First-principles data

[PBEsol on r2SCAN geometries] initially bare Si(100), with buckled dimers (p(2×2)), after adding 10.2 Cl per nm², one impact of a neutral 15 eV Ar atom, incident along the normal, aimed at a point 0.1 Å from the highest Si atom, on a line that passes 1.85 Å from Cl 1.0 Å above the top and 0.10 Å from Si at the top, slab at 0 K (remark: not checked against measurements; one trajectory, not a mean): E_final − E_initial (relaxed slab + outgoing species at rest vs. untouched slab + free projectile) = 2.56 eV